DFT results

- tetragonal LaCoGe (P4/nmm), neutral vacant germanium site (Va$_{\mathrm{Ge}}$), 24-atom supercell, referenced to the pure elements: DFT (r2SCAN) (remark: doubtful: it includes the strain energy of another functional's geometry) energy of formation 3.6 eV